DFT results

When the band of the O-H stretch of hydrogen-bonded OH bonded to Si (the higher in wavenumber of 2 such; 2 modes per cell) at the reacting site after the step O-H* + SiMe3Cl → O-SiMe3* + HCl on amorphous SiO<sub>2</sub> with 4.1 OH/nm² (A<sub>cell</sub> = 1.5 nm²) is calculated with DFT (PBEsol) (remark: one small patch, and a learned potential made the glass; the product may have lower forms), the average bond length for the stretching mode is 0.991 Å.
We ran DFT (PBEsol) on the band of the antisymmetric C-H stretch of CH3 bonded to N (the lower in wavenumber of 2 such; 4 modes per cell) at the reacting site after the step O-H* + Hf(NEtMe)4 → O-Hf(NEtMe)3* + HNEtMe on OH/H-terminated Si(100)-(2×1) (one of each per dimer, all OH on the same side of the dimer row) (A<sub>cell</sub> = 1.2 nm²) (remark: the product may have lower forms) and found that its average bond length for the stretching mode is 1.111 Å.